First-principles data

orthorhombic Ru2AuAl3 (Cmmm) | r2SCAN meta-GGA | electronic DOS in a window of about ±0.2 eV centered on the Fermi energy 0.183 states/eV per atom
orthorhombic WNbRuNi (Pmmm) | DFT-LDA | electronic DOS in a window of about ±0.2 eV centered on the Fermi energy 0.750 states/eV per atom | average electron speed at the Fermi level 4.856 10⁵ m/s
Ta4W2Mo3 (P-3m1) | rev-vdW-DF2 | electronic DOS in a window of about ±0.2 eV centered on the Fermi energy 0.589 states/eV per atom
BaSrIr2Ge6 (Amm2) | HSE06 hybrid DFT | electronic DOS in a window of about ±0.2 eV centered on the Fermi energy 0.309 states/eV per atom
rhombohedral Sc3As2 (R-3m) | DFT (PBEsol) | electronic DOS in a window of about ±0.2 eV centered on the Fermi energy 0.831 states/eV per atom
CoGe (Pnma), -3% biaxial strain in the (010) plane, other dimensions held | HSE06 hybrid DFT | electronic DOS in a window of about ±0.2 eV centered on the Fermi energy 0.398 states/eV per atom | elastic strain energy 35.25 meV atom⁻¹ | half-trace of the in-plane stress tensor (compression negative) -16.06 GPa
tetragonal RhAl (rhodium aluminide) (P4_2/mmc) | r2SCAN meta-GGA | electronic DOS in a window of about ±0.2 eV centered on the Fermi energy 0.576 states/eV per atom
rhombohedral CaPtAl2 (R3m) | MS2 | electronic DOS in a window of about ±0.2 eV centered on the Fermi energy 0.408 states/eV per atom | average electron speed at the Fermi level 7.136 10⁵ m/s
Pb2GeSSe5 (P3m1) | rVV10 | electronic DOS in a window of about ±0.2 eV centered on the Fermi energy 0.657 states/eV per atom
cubic Ti2PdAu (Fm-3m), in the unit cell of Sc2PdAu | r2SCAN meta-GGA | electronic DOS in a window of about ±0.2 eV centered on the Fermi energy 0.981 states/eV per atom | average electron speed at the Fermi level 3.408 10⁵ m/s | spin polarization near the Fermi level 30.79 % | largest local spin magnetic moment μ_spin 1.091 μB
PtTe (R-3m), +1.6% biaxial strain in the (0001) plane | optB88-vdW | electronic DOS in a window of about ±0.2 eV centered on the Fermi energy 0.536 states/eV per atom | average electron speed at the Fermi level 6.902 10⁵ m/s | elastic strain energy 5.768 meV atom⁻¹ | half-trace of the in-plane stress tensor (compression negative) 2.244 GPa
tetragonal LaZn3Si (I4mm), in the unit cell of LaZn3Al | HSE06 hybrid DFT | electronic DOS in a window of about ±0.2 eV centered on the Fermi energy 0.256 states/eV per atom
trigonal TaWS2Te2 (P3m1) | rVV10 | electronic DOS in a window of about ±0.2 eV centered on the Fermi energy 0.587 states/eV per atom | Voigt–Reuss–Hill shear modulus 21.85 GPa | Hill-averaged Young's modulus 56.62 GPa | elastic stiffness constant C11 145.2 GPa | elastic stiffness constant C12 36.35 GPa | elastic stiffness constant C13 13.58 GPa
orthorhombic LaYGaAl (Amm2) | SCAN | electronic DOS in a window of about ±0.2 eV centered on the Fermi energy 0.742 states/eV per atom | average electron speed at the Fermi level 2.460 10⁵ m/s
tetragonal HfZr2Al (P4/mmm) | DFT-LDA | electronic DOS in a window of about ±0.2 eV centered on the Fermi energy 0.752 states/eV per atom
tetragonal BaIrGe3 (I4mm) | DFT (PBEsol) | electronic DOS in a window of about ±0.2 eV centered on the Fermi energy 0.360 states/eV per atom | isotropically averaged Drude plasma energy 3.902 eV | free-carrier plasma energy in the ab plane 3.611 eV | ω_p ∥ c 4.427 eV | orientationally averaged ρλ figure of merit 20.50 10⁻¹⁶ Ω m² | basal-plane ρλ 24.66 10⁻¹⁶ Ω m²
monoclinic HfZrSe2Te2 (C2/m), ε_biax = -0.8% in the (100) plane | rev-vdW-DF2 | electronic DOS in a window of about ±0.2 eV centered on the Fermi energy 0.163 states/eV per atom
tetragonal Rh3Cu2In (P4/mmm) | DFT (PBEsol) | electronic DOS in a window of about ±0.2 eV centered on the Fermi energy 1.190 states/eV per atom | spin polarization near the Fermi level -20.71 % | Voigt–Reuss–Hill shear modulus 67.03 GPa | Hill-averaged Young's modulus 181.0 GPa | elastic stiffness constant C11 230.6 GPa | elastic stiffness constant C12 189.1 GPa
tetragonal HfAg2 (P4/nmm), at 2.5 GPa | HSE06 hybrid DFT (remark: doubtful) | electronic DOS in a window of about ±0.2 eV centered on the Fermi energy 0.218 states/eV per atom
cubic PdNiIn2 (Fm-3m) | DFT-LDA | electronic DOS in a window of about ±0.2 eV centered on the Fermi energy 0.381 states/eV per atom | average electron speed at the Fermi level 9.028 10⁵ m/s | Voigt–Reuss–Hill shear modulus 35.52 GPa | Hill-averaged Young's modulus 98.89 GPa | elastic stiffness constant C11 173.7 GPa | elastic stiffness constant C12 142.1 GPa
orthorhombic TiTa2C3 (Immm) | HSE06 hybrid DFT | electronic DOS in a window of about ±0.2 eV centered on the Fermi energy 0.248 states/eV per atom
Au2CuAl (P4/mmm) | WC | electronic DOS in a window of about ±0.2 eV centered on the Fermi energy 0.263 states/eV per atom | average electron speed at the Fermi level 11.16 10⁵ m/s
tetragonal MoZnAl2 (I4/mmm) | r2SCAN meta-GGA | electronic DOS in a window of about ±0.2 eV centered on the Fermi energy 0.072 states/eV per atom | isotropically averaged Drude plasma energy 2.021 eV | free-carrier plasma energy in the ab plane 2.037 eV | orientationally averaged ρλ figure of merit 70.61 10⁻¹⁶ Ω m² | basal-plane ρλ 68.13 10⁻¹⁶ Ω m² | bulk resistivity × MFP, c direction 76.15 10⁻¹⁶ Ω m²
TiNiAl2 (Cmcm) | DFT-LDA | electronic DOS in a window of about ±0.2 eV centered on the Fermi energy 0.550 states/eV per atom